r2SCAN predicts that Sn_Rh in L12 Rh₃V (on 1 of 24 sublattice sites) has a substitutional energy of 0.20 eV.
LAK gives AlSc₂SiZr [P4/mmm] a DOS near EF (about ±0.4 eV) of 0.435 states/eV per atom.
LDA predicts that C_Se in 2H-tantalum diselenide (on 1 of 16 sublattice sites) (remark: doubtful: it includes the strain energy of another functional's geometry) has a substitutional energy of 2.55 eV.
r2SCAN predicts that the CaGe₂Zn₃(100) surface [C2/m] (14.4 Å slab) has an E_vac − EF of 4.27 eV.
PBEsol+DMFT predicts that the (112̄0) facet of chromium dinitride (CrN₂) [P6̄m2] (6.7 Å slab) has a long-time d-shell moment in the paramagnet (maximum over sites) of 2.878 μB and a maximum instantaneous local moment of a d shell of 3.213 μB.
PET-OMat-S (machine-learned potential) gives Fe substituting for Cu in CuIn5 [I4/mcm] (1 in 4) a substitutional energy of 0.48 eV.
HSE06 predicts that the Ba₅Bi₂O₂(110) surface [C2/m] (10.3 Å slab) has a computed VBM–CBM gap of 0.88 eV.
r2SCAN gives the Rh₃Zn₂Zr(101̄0) surface [P3̄m1] (11.3 Å slab) a surface energy γ of 2.15 J m⁻².
vdW-DF3-opt2 predicts that a neutral Mg-on-Si antisite in Mg2Pt3Si [R-3m] (24-atom cell) has a DOS near EF (about ±0.4 eV) of 0.240 states/eV per atom.
PBEsol predicts that neutral Al_Ge in AlGe₂Ni₉ [P4/mmm] (cell size N_atoms = 48) (remark: doubtful: two programs disagree under PBEsol) has a net μ_spin per cell of 3.691 μB.
r2SCAN predicts that ordered Cd₀.₇₅Hg₀.₂₅Te [I4̄2m] has a lattice constant a of 6.565 angstrom and a unit-cell parameter c of 13.11 angstrom.
r2SCAN+D3(BJ) gives a neutral I vacancy (site 1 of 2) in NbOBrI2 [C2] (30-atom cell) (remark: doubtful: differences from other cells or methods may come from unequal k-meshes, smearings or other settings) a largest on-site spin moment of 0.213 μB.
r2SCAN gives the (100) surface of UOS [P4/nmm] (5.6 Å film) (remark: doubtful: the cell isn't fully relaxed) a largest on-site spin moment of 1.878 μB.
r2SCAN+SOC gives C₆Nb₂Ta₃V [P3m1] a DOS near EF (about ±0.4 eV) of 0.356 states/eV per atom.
HSE06 predicts that Hf2Mo3Ge4 [P21/c] (remark: doubtful: it includes the strain energy of another functional's geometry) has a formation energy per atom of -0.43 eV/atom.
PBEsol predicts that neutral Ca_Pt in CaNiO₈Pt₃ [R3̄m] (cell size N_atoms = 26) (remark: doubtful: the moment doesn't fit the electron count, so bands are partly filled on this k-mesh) has a net μ_spin per cell of 3.753 μB and a largest on-site spin moment of 1.578 μB.
HSE06 predicts that IrSnZr [P6̄2c] has a DOS near EF (about ±0.4 eV) of 0.265 states/eV per atom.
GAM predicts that Al_Si (next to 3 Ge and 1 Si) in Ge₂Si₂Sn₃ [P1] (on 1 of 8 sublattice sites) has a substitutional energy of 0.86 eV.
r2SCAN-L predicts that Si₂TiZr₂ [P4/mbm] has a DOS near EF (about ±0.4 eV) of 0.851 states/eV per atom.
r2SCAN gives S_I in Br₂ITl [P6₃/mmc] (on 1 of 8 sublattice sites) a lattice constant a of 5.189 angstrom, a unit-cell parameter c of 16.27 angstrom, a mean dopant-site bond length (CN = 2) of 2.434 angstrom and a relative change in mean atomic volume of -4.540 %.
r2SCAN gives the C₂SiTi(112̄0) surface [R3m] (4.8 Å slab) a mean nearest-neighbor separation of 1.884 angstrom, an extent of the slab's atomic coordinates along the surface normal of 3.363 angstrom and a minimum atomic pair distance r_min of 1.793 angstrom.
BEEF-vdW gives the Cu₂In₅Sr(001) surface [C2/m] (4.0 Å slab) a computed VBM–CBM gap of 0.00 eV.
r2SCAN predicts that the In₃Rh₇(100) surface [C2/m] (13.7 Å slab) has a DOS near EF (about ±0.2 eV) of 1.151 states/eV per atom.
TM predicts that the (100) surface of Y2Rh2Au [P4/mbm] (10.7 Å film) (remark: doubtful: it includes the strain energy of another functional's geometry) has a surface energy γ of 1.78 J m⁻².